First-principles data

crystal  space group  system  functional  remark  result
Pb2BiTaO6  #38  -1.5% biaxial strain in the (100) plane  DFT-PBEsol  -  strain energy Es 2.668 meV per atom; mean in-plane stress σ∥ (positive = tensile) -1.493 GPa
brookite TiO2  #61  +3.6% shear strain between [010] and [001]  GFN1-xTB (tight binding)  -  strain energy Es 2.396 meV per atom; shear stress τ 2.227 GPa
ordered In0.5Ga0.5N  #156  +1.5% biaxial strain in the (0001) plane, other dimensions held  PET-OMAD-S (machine-learned potential)  -  strain energy Es 6.241 meV per atom; mean in-plane stress σ∥ (positive = tensile) 4.774 GPa
LiSbTe2  #164  -2% uniaxial strain along [0001]  DFT-r2SCAN  -  strain energy Es 1.247 meV per atom; tension-positive uniaxial stress -0.827 GPa
Y2ScAlO6  #187  +1% biaxial strain in the (0001) plane  DFT (LDA)  -  strain energy Es 2.090 meV per atom; mean in-plane stress σ∥ (positive = tensile) 2.696 GPa
Ag4CuInSn2  #6  -1% biaxial strain in the (010) plane  DFT-PBEsol  doubtful  strain energy Es 1.183 meV per atom
cubic GeTe  -  +1.5% biaxial strain in the (001) plane  DFT-PBEsol  doubtful  strain energy Es 5.677 meV per atom
ordered Ge0.75Si0.25O2  #3  -1.5% biaxial strain in the (100) plane  PET-OMAD-S (machine-learned potential)  -  strain energy Es 6.273 meV per atom; mean in-plane stress σ∥ (positive = tensile) -7.660 GPa
ordered In0.5Ga0.5S0.5Se0.5  #187  +0.75% biaxial strain in the (0001) plane  r2SCAN+D4  -  strain energy Es 0.959 meV per atom; mean in-plane stress σ∥ (positive = tensile) 0.790 GPa
Na3AlCSe  #46  +2% biaxial strain in the (001) plane  MACE-MPA-0 (machine-learned potential)  -  strain energy Es 2.340 meV per atom; mean in-plane stress σ∥ (positive = tensile) 0.785 GPa
Al2O3  R3m  +1.5% biaxial strain in the (0001) plane  DFT-r2SCAN  -  strain energy Es 7.210 meV per atom; mean in-plane stress σ∥ (positive = tensile) 8.265 GPa
CaWO4  I41/a  -1% biaxial strain in the (001) plane  PET-OMat-S (machine-learned potential)  -  strain energy Es 1.418 meV per atom; mean in-plane stress σ∥ (positive = tensile) -1.718 GPa
Hf2Au3Ga3  #38  -1.6% uniaxial strain along [001]  MACE-MPA-0 (machine-learned potential)  -  strain energy Es 0.623 meV per atom; tension-positive uniaxial stress -0.780 GPa
zinc-blende GaAs  #216  +1.6% uniaxial strain along [110], other dimensions held  GFN1-xTB (tight binding)  -  strain energy Es 1.780 meV per atom; tension-positive uniaxial stress 1.486 GPa
Ge3C  #115  +2.4% biaxial strain in the (110) plane, other dimensions held  MACE-MPA-0 (machine-learned potential)  -  strain energy Es 12.92 meV per atom; mean in-plane stress σ∥ (positive = tensile) 4.660 GPa
ordered Ge1.5Si1.5N4  #174  -3% biaxial strain in the (0001) plane, other dimensions held  DFT-PBEsol  -  strain energy Es 33.65 meV per atom; mean in-plane stress σ∥ (positive = tensile) -16.19 GPa